crystal  symmetry  system  theory  frequency of the lowest Γ-point optical mode (negative values denote imaginary frequencies) [cm^-1]
Nb₂V₃Fe  R-3m  +3% equibiaxial strain in (0001), other strain components zero  SevenNet-l3i5 (machine-learned potential)  103.5
Al₄N₃P  Pm  biaxially strained by +3% in the (001) plane  r²SCAN  177.5